When an P-for-Si substitution at a Si dangling bond with three N back-bonds near the interface of Si<sub>3</sub>N<sub>4</sub> on polar GaN surfaces (5.1 Å into the amorphous Si3N4 from interface 2, the N face, (000-1), of GaN against Si3N4) is calculated with TASK (remark: one site in one model; shallow levels aren't counted; the defect moves or rebonds away from this site), the stable charge state at the VBM of GaN is 2 e and the stable charge state at the CBM of GaN is -1 e.
We ran HSE06 on missing N atom near the interface of a HfO<sub>2</sub> film on GaN(0001) (3.5 Å into the GaN from interface 2, the N face, (000-1), of GaN against HfO2, at a site bonded to 4 Ga) (remark: one site in one model; shallow levels aren't counted) and found that its stable charge state at the VBM of GaN is 3 e and its stable charge state at the CBM of GaN is -1 e.